We ran r²SCAN+U on CsNiCrF6 (Imma, orthorhombic) and found that its density is 4.34 g/cm³ and its energy above competing phases is -28 meV/atom. When beta-NaFeO2-type LiGaSe2 is calculated with GGA-PBE, the density is 4.04 g/cm³, the energy above competing phases is -72 meV/atom and the cohesive energy is 3.28 eV/atom. Experiment gives it a density of 4.24 g/cm³ (single crystal, calculated from X-ray cell). When EuCuSeF (P4/nmm, tetragonal) is calculated with r²SCAN, the density is 7.35 g/cm³ and the cohesive energy is 4.57 eV/atom. When Cu5Se2S10 (P2/m, monoclinic) is calculated with r²SCAN+rVV10, the density is 4.48 g/cm³, the energy above competing phases is 36 meV/atom, the cohesive energy is 3.50 eV/atom and the states at Fermi level is 0.45 per eV per atom. We ran r²SCAN+rVV10 on BaHAt (Pnma, orthorhombic) and found that its density is 6.02 g/cm³ and its energy above competing phases is 61 meV/atom. We ran r²SCAN on Ca5Ru9Si4 (R-3m, rhombohedral) and found that its density is 6.63 g/cm³, its cohesive energy is 5.06 eV/atom and its states at Fermi level is 0.69 per eV per atom. We ran r²SCAN on Ag2HgCl4 (P21/m, monoclinic) and found that its density is 5.31 g/cm³ and its cohesive energy is 2.30 eV/atom. We ran r²SCAN on InAlTeO6 (P42nm, tetragonal) and found that its density is 6.16 g/cm³, its energy above competing phases is 58 meV/atom and its cohesive energy is 4.73 eV/atom. We ran r²SCAN on LaNi5Ge3 (Cmcm, orthorhombic) and found that its density is 8.08 g/cm³, its energy above competing phases is -20 meV/atom, its cohesive energy is 4.83 eV/atom and its states at Fermi level is 0.54 per eV per atom. We ran GGA-PBEsol on PbB2O3F2 (P31m, trigonal) and found that its density is 6.23 g/cm³. We ran r²SCAN+rVV10 on ZrSnSe3 (P3m1) and found that its density is 5.40 g/cm³, its energy above competing phases is 46 meV/atom and its cohesive energy is 4.60 eV/atom. When Ge2TeSe (R3m, rhombohedral) is calculated with GGA-PBE, the density is 5.62 g/cm³, the energy above competing phases is 11 meV/atom and the cohesive energy is 3.27 eV/atom. We ran r²SCAN on LiCaSbO4 (P2/m, monoclinic) and found that its density is 4.30 g/cm³ and its cohesive energy is 4.73 eV/atom. We ran r²SCAN on TlCu4S3 (P4/mmm, tetragonal) and found that its density is 6.58 g/cm³, its energy above competing phases is 6 meV/atom, its cohesive energy is 3.62 eV/atom and its states at Fermi level is 0.45 per eV per atom. When MgPdF6 (R-3, rhombohedral) is calculated with r²SCAN+rVV10, the density is 4.38 g/cm³, the energy above competing phases is -68 meV/atom and the cohesive energy is 3.84 eV/atom. In experiments on it, the density is 4.21 g/cm³ (LiSbF6 type, X-ray). When ZrMn3N (P4/mmm, tetragonal) is calculated with r²SCAN+rVV10, the density is 6.59 g/cm³, the energy above competing phases is 91 meV/atom, the cohesive energy is 4.95 eV/atom and the states at Fermi level is 0.51 per eV per atom.